Computed values

| Formula | Space group | System | Method | Average electron effective mass [m_e] |
|---|---|---|---|---|
| CuMnO2 | P-1 | - | r²SCAN | 1.01 |
| monoclinic Bi4S3Te3 | Cm | (0001) in-plane biaxial strain of +3% | r2SCAN+D4 | 0.28 |